{"compound": "Ta2CoRu3", "space_group": "R-3m", "method": "OFR2", "remark": "doubtful: it includes the strain energy of another functional's geometry", "energy of mixing from TaCo2 and TaRu2 in the Fd-3m structure [meV/atom]": -12.44}